Simulation summary

Q: What does r²SCAN+D3(BJ) give for Zr2VS4Te2 (Cm)?
A: The near-Fermi-level density of states (DOS, window half-width ≈ 0.2 eV) is 0.395 states/eV per atom, the near-EF spin polarization is 72.63 % and the maximum local spin moment is 1.473 μB.